Simulation summary

Crystal & Space group & Method & Result \\
\hline
CsSb2S4 & P-1 & DFT (r2SCAN) & density 3.99 g/cm³; energy above competing phases -4 meV/atom; cohesive energy 3.13 eV/atom \\
CaGe2O5 & Pbam & hybrid DFT (HSE06) & calculated band gap 4.89 eV \\
Ba7LaRh3 & Cm & vdW-DF-cx & density 5.03 g/cm³; energy above competing phases 57 meV/atom; states at Fermi level 0.70 per eV per atom \\
AgCdAlTe3 & Cm & HSEsol & electronic permittivity 7.37; lowest optical vibration at Γ 33 cm⁻¹; highest vibration at Γ, with the longitudinal shift 353 cm⁻¹ \\
Ta2S & Pbcm & DFT (r2SCAN) & spin polarisation of the current, negative for the minority spin 0.00 %; lowest plasma frequency of any direction 1.32 eV; highest plasma frequency of any direction 1.94 eV; resistivity times mean free path 47.9 10⁻¹⁶ Ω m²; resistivity times mean free path, along the best axis 36.2 10⁻¹⁶ Ω m²; resistivity times mean free path, along the worst axis 67.8 10⁻¹⁶ Ω m² \\
beta-indium monoselenide & P63/mmc & rev-vdW-DF2 & magnetic moment 0.00 μB/atom \\
chalcopyrite ZnGeSb2(114) slab & I-42d & r2SCAN+rVV10 & surface energy 0.71 J/m2 \\
LiMg3Pb2(010) slab & Ibam & DFT (r2SCAN) & work function 3.85 eV \\
Cu3GaTe4 & Pmn21 & r2SCAN+rVV10 & free path beyond which half of the heat is carried at 300 K by the Boltzmann equation in r2SCAN 108.3 nm; share of the heat-carrying phonons' scattering that is by four-phonon collisions at 300 K by the Boltzmann equation in r2SCAN 19.7 % \\
CeHf3O8 & P-1 & r2SCAN+rVV10 & bulk modulus 150 GPa \\
V2Si & Pnma & DFT (r2SCAN) & redness a* less yellowness b* -2.4 \\
Pt3ZnB(01-18) slab & R-3m & DFT (r2SCAN) & surface energy 1.48 J/m2 \\